Simulation summary

Compound; Symmetry; Theory; Volume [Å³/atom]
LiBaCuGe; P2_1/m; PBE; 23.4
BaAl2; P6/mmm; r2SCAN; 31.6
CsBaRh4Ge4; P4/nmm; r2SCAN; 23.3
LiMgFe4P4; P-3m1; r2SCAN; 15.8